Simulation summary

1. BaCrHfO6 (#11): DFT-r2SCAN enthalpy of formation -2.79 eV/atom
2. Mo6Co5Si7 (C2/m), (112) surface, no spin: DFT-r2SCAN surface formation energy 2.62 J/m²